First-principles data

amorphous In-Ga-Zn-O (In:Ga:Zn = 3:2:1), O atom (neighbours Ga at 1.87 Å (which has 4 O), Zn at 1.95 Å (4 O), In at 2.07 Å (4 O); 3.2 Å from the defect) at an O vacancy (charge +2; the missing O was bonded to 1 In and 2 Ga; nearest metals In at 1.9 Å, Ga at 2.2 Å, Ga at 2.7 Å, Ga at 3.4 Å and Ga at 3.5 Å), 1 eV line broadening, absolute energy scale set by the measured peak of ZnO
functional: r2SCAN with a full core hole
remark: such values missed their lab check; a learned potential made the glass; includes a lasting rearrangement of the glass
O K-edge absorption onset at a cross section of 0.25 Mb: 532.35 eV
E_centroid (O K-edge XAS, 528–548 eV): 538.43 eV
X-ray absorption peak energy Ep (O K edge, 1st of 2 peaks): 534.2 eV
energy of the 2nd of 2 maxima in the oxygen K-edge X-ray absorption spectrum: 544.7 eV

amorphous In-Ga-Zn-O (In:Ga:Zn = 4:1:1), O atom (of those within 4 Å) whose 1s level changes most at an O vacancy (charge 0)
functional: r2SCAN with a full core hole
remark: such values missed their lab check; a learned potential made the glass; some sites may ionize in a larger cell; some sites aren't minima in HSE06; some sites include a lasting rearrangement of the glass
arithmetic mean of the oxygen K-edge onsets of the 3 sites whose bonding environment is 3 In (defined at 0.25 Mb, 1 eV spectral broadening, energy axis calibrated with the measured ZnO peak): 530.99 eV
site-averaged oxygen K-edge X-ray absorption onset for the 3 atoms bound to 3 indium and 1 zinc (taken at 0.25 Mb after 1 eV broadening and calibration to the experimental peak of ZnO): 531.08 eV
arithmetic mean of the oxygen K-edge onsets of the 6 sites whose bonding environment is 4 In (defined at 0.25 Mb, 1 eV spectral broadening, energy axis calibrated with the measured ZnO peak): 531.29 eV
O K-edge XAS centroid (528–548 eV, 1 eV broadening, calibrated to the measured ZnO peak, averaged over 25 sites): 538.34 eV
O K-edge absorption centroid (528–548 eV, 1 eV broadening, calibrated to the measured ZnO peak, minimum over 25 sites): 537.50 eV
center of gravity of the O K-edge absorption spectrum between 528 and 548 eV (broadened by 1 eV, calibrated against the measured peak of ZnO, highest of 25 sites): 538.81 eV

amorphous In-Ga-Zn-O (In:Ga:Zn = 1:1:2), O atom (neighbours Zn at 1.98 Å (which has 4 O), Zn at 1.99 Å (4 O), In at 2.18 Å (6 O), In at 2.18 Å (6 O)), quenched structure 8, no defects, broadening of 1 eV, energy axis shifted so the ZnO peak matches experiment
functional: LAK with a full core hole on r2SCAN geometries
remark: such values missed their lab check; a learned potential made the glass
O K-edge absorption onset at a cross section of 0.25 Mb: 531.98 eV
E_centroid (O K-edge XAS, 528–548 eV): 538.59 eV
X-ray absorption peak energy Ep (O K edge, 1st of 2 peaks): 533.5 eV
energy of the 2nd of 2 maxima in the oxygen K-edge X-ray absorption spectrum: 537.6 eV

amorphous In-Ga-O with In:Ga = 1:5, O atom (neighbours Ga at 1.85 Å (which has 4 O), Ga at 1.91 Å (4 O), Ga at 1.96 Å (4 O); 2.23 Å from the defect) at an O vacancy (charge +2; the missing O was bonded to 3 Ga; nearest metals Ga at 1.8 Å, Ga at 2.3 Å, Ga at 2.4 Å, Ga at 2.5 Å and In at 3.5 Å), 1 eV line broadening, absolute energy scale set by the measured peak of ZnO
functional: r2SCAN with half a core hole
remark: such values missed their lab check; a learned potential made the glass
O K-edge absorption onset at a cross section of 0.25 Mb: 532.96 eV
E_centroid (O K-edge XAS, 528–548 eV): 539.05 eV
X-ray absorption peak energy Ep (O K edge, 1st of 3 peaks): 535.0 eV
energy of the 2nd of 3 maxima in the oxygen K-edge X-ray absorption spectrum: 539.9 eV
O K-edge XAS peak energy E_peak (3rd of 3): 546.0 eV

amorphous Ga-Zn-O with Ga:Zn = 1:5, O atom (of a hydroxyl; neighbours Zn at 2.01 Å (which has 4 O), Zn at 2.01 Å (4 O), Zn at 2.04 Å (4 O); H at 0.977 Å; 0.98 Å from the defect) at interstitial H (charge +1; as a hydroxyl; nearest metals Zn at 2.4 Å, Zn at 2.5 Å, Zn at 2.6 Å, Zn at 2.6 Å and Ga at 2.8 Å), 1 eV line broadening, absolute energy scale set by the measured peak of ZnO
functional: r2SCAN with a full core hole
remark: such values missed their lab check; a learned potential made the glass
O K-edge absorption onset at a cross section of 0.25 Mb: 533.97 eV
E_centroid (O K-edge XAS, 528–548 eV): 539.47 eV
energy of the absorption maximum in the single-peaked O K-edge spectrum: 538.7 eV

amorphous In-Ga-Zn-O (In:Ga:Zn = 2:3:1), O atom (neighbours Ga at 1.88 Å (which has 5 O), Ga at 1.89 Å (4 O), Zn at 2.10 Å (4 O), Zn at 2.12 Å (6 O)), quenched structure 1, no defects, broadening of 1 eV, energy axis shifted so the ZnO peak matches experiment
functional: r2SCAN with a full core hole
remark: such values missed their lab check; a learned potential made the glass
O K-edge absorption onset at a cross section of 0.25 Mb: 532.33 eV
E_centroid (O K-edge XAS, 528–548 eV): 538.86 eV
X-ray absorption peak energy Ep (O K edge, 1st of 4 peaks): 534.6 eV
energy of the 2nd of 4 maxima in the oxygen K-edge X-ray absorption spectrum: 538.0 eV
O K-edge XAS peak energy E_peak (3rd of 4): 540.3 eV
oxygen K-edge absorption peak energy (4th of 4 peaks): 545.2 eV

amorphous In-Zn-O with In:Zn = 5:1, O atom (neighbours In at 2.14 Å (which has 6 O), In at 2.15 Å (7 O), In at 2.19 Å (6 O), In at 2.26 Å (5 O)), quenched structure 6, no defects, broadening of 1 eV, energy axis shifted so the ZnO peak matches experiment
functional: r2SCAN with a full core hole
remark: such values missed their lab check; a learned potential made the glass
O K-edge absorption onset at a cross section of 0.25 Mb: 531.78 eV
E_centroid (O K-edge XAS, 528–548 eV): 538.19 eV
X-ray absorption peak energy Ep (O K edge, 1st of 2 peaks): 533.3 eV
energy of the 2nd of 2 maxima in the oxygen K-edge X-ray absorption spectrum: 537.3 eV

amorphous In-Ga-Zn-O (In:Ga:Zn = 3:1:2), O atom (neighbours Zn at 2.02 Å (which has 4 O), In at 2.10 Å (5 O), In at 2.17 Å (5 O), Zn at 2.39 Å (5 O)), quenched structure 5, no defects, broadening of 1 eV, energy axis shifted so the ZnO peak matches experiment
functional: LAK with a full core hole on r2SCAN geometries
remark: such values missed their lab check; a learned potential made the glass
O K-edge absorption onset at a cross section of 0.25 Mb: 530.88 eV
E_centroid (O K-edge XAS, 528–548 eV): 538.21 eV
X-ray absorption peak energy Ep (O K edge, 1st of 3 peaks): 532.8 eV
energy of the 2nd of 3 maxima in the oxygen K-edge X-ray absorption spectrum: 535.0 eV
O K-edge XAS peak energy E_peak (3rd of 3): 542.9 eV

amorphous In-Zn-O with In:Zn = 1:2, O atom (neighbours Zn at 2.02 Å (which has 4 O), In at 2.14 Å (6 O), In at 2.18 Å (6 O)), quenched structure 5, no defects, broadening of 1 eV, energy axis shifted so the ZnO peak matches experiment
functional: r2SCAN with half a core hole
remark: such values missed their lab check; a learned potential made the glass
O K-edge absorption onset at a cross section of 0.25 Mb: 530.75 eV
E_centroid (O K-edge XAS, 528–548 eV): 538.20 eV
X-ray absorption peak energy Ep (O K edge, 1st of 4 peaks): 533.2 eV
energy of the 2nd of 4 maxima in the oxygen K-edge X-ray absorption spectrum: 538.5 eV
O K-edge XAS peak energy E_peak (3rd of 4): 541.6 eV
oxygen K-edge absorption peak energy (4th of 4 peaks): 546.5 eV

amorphous In-Ga oxide (In:Ga = 2:1), O atom (neighbours Ga at 2.03 Å (which has 5 O), In at 2.08 Å (4 O), In at 2.14 Å (6 O); 2.39 Å from the defect) at an O vacancy (charge +2; the missing O was bonded to 4 In; nearest metals In at 2.2 Å, In at 2.4 Å, In at 2.6 Å, In at 2.7 Å and In at 3.5 Å), 1 eV broadening, energy scale calibrated to ZnO's measured peak
functional: LAK with a full core hole on r2SCAN geometries
remark: such values missed their lab check; a learned potential made the glass
O K-edge absorption onset at a cross section of 0.25 Mb: 530.78 eV
E_centroid (O K-edge XAS, 528–548 eV): 538.64 eV
X-ray absorption peak energy Ep (O K edge, 1st of 4 peaks): 532.0 eV
energy of the 2nd of 4 maxima in the oxygen K-edge X-ray absorption spectrum: 534.2 eV
O K-edge XAS peak energy E_peak (3rd of 4): 541.1 eV
oxygen K-edge absorption peak energy (4th of 4 peaks): 544.1 eV

amorphous In-Zn-O with In:Zn = 1:3, O atom (of a hydroxyl; neighbours Zn at 2.02 Å (which has 4 O), Zn at 2.06 Å (4 O), In at 2.20 Å (5 O); H at 0.990 Å; 0.99 Å from the defect) at interstitial H (charge +1; as a hydroxyl; nearest metals Zn at 2.4 Å, Zn at 2.4 Å, Zn at 2.6 Å, Zn at 2.6 Å and In at 2.6 Å), 1 eV line broadening, absolute energy scale set by the measured peak of ZnO
functional: LAK with a full core hole on r2SCAN geometries
remark: such values missed their lab check; a learned potential made the glass
O K-edge absorption onset at a cross section of 0.25 Mb: 533.61 eV
E_centroid (O K-edge XAS, 528–548 eV): 539.46 eV
energy of the absorption maximum in the single-peaked O K-edge spectrum: 538.5 eV

amorphous In-Ga-Zn-O (In:Ga:Zn = 5:1:3), O atom (neighbours Zn at 2.11 Å (which has 5 O), In at 2.11 Å (5 O), Zn at 2.12 Å (5 O), In at 2.21 Å (6 O)), quenched structure 5, no defects, broadening of 1 eV, energy axis shifted so the ZnO peak matches experiment
functional: LAK with a full core hole on r2SCAN geometries
remark: such values missed their lab check; a learned potential made the glass
O K-edge absorption onset at a cross section of 0.25 Mb: 531.15 eV
E_centroid (O K-edge XAS, 528–548 eV): 538.21 eV
X-ray absorption peak energy Ep (O K edge, 1st of 3 peaks): 534.1 eV
energy of the 2nd of 3 maxima in the oxygen K-edge X-ray absorption spectrum: 537.7 eV
O K-edge XAS peak energy E_peak (3rd of 3): 546.8 eV